DFT results

compound; system; method; remark; result
orthorhombic ZrPbO3; Si_Pb, Wyckoff site 4g, coordinated by 4 O atoms, average bond length 2.50 Å; r2SCAN with HSE06 band edges; a lower state may be missing; "zero-phonon line (ZPL) for hole capture at q = 0 2.58 eV; lattice relaxation energy for hole capture by the 0 charge state 1.23 eV; average phonon energy for hole capture in charge state 0 65 meV; lower bound on the electron–phonon coupling strength (Huang–Rhys S) for hole capture at defect charge 0 19.0; classical barrier for nonradiative hole capture in charge state 0 0.37 eV; free-to-bound emission linewidth at 300 K (hole capture in charge state 0) 0.72 eV"
surface step N2H4* + F* → NH2NH* + HF* on an Ru(0001) slab carrying 11.8 preadsorbed F atoms per nm²; slab area 1.02 × 10⁻¹⁴ cm² per cell; harmonic transition-state theory on rev-vdW-DF2; this method missed its lab check on clean surfaces' barriers; "log₁₀(k1/s⁻¹), forward step, per site with θ = 1 for each adsorbed reactant, T = 200 °C 2.4; log₁₀(k1/s⁻¹), forward step, per site with θ = 1 for each adsorbed reactant, T = 300 °C 4.3; log₁₀(k1/s⁻¹), forward step, per site with θ = 1 for each adsorbed reactant, T = 400 °C 5.6"
GeS2 (amorphous); reaction Ge-S + HBr → Ge-Br + H-S of one molecule with one Ge-S bond, mean value for 3 representative bonds; PBE0-D3(BJ) on r2SCAN+rVV10 geometries; "the same calculation in r2SCAN+rVV10 missed its lab check on reaction energies; a learned potential made the glass"; ΔE_rxn (vs. free molecule + empty glass, negative = favourable) -0.11 eV
amorphous In-Ga-Zn oxide (In:Ga:Zn = 2:3:1); "O atom (bonded to 1 In and 3 Ga; 2.97 Å from the defect) at an O vacancy holding one H (charge +1; as H on metal; the missing O was bonded to 1 In, 1 Ga and 2 Zn; nearest metals Zn at 1.9 Å, Zn at 2.0 Å, Ga at 2.1 Å, In at 2.4 Å and In at 3.3 Å)"; LAK on r2SCAN geometries; "such values missed their lab check; a learned potential made the glass"; ¹⁷O C_Q 2.93 MHz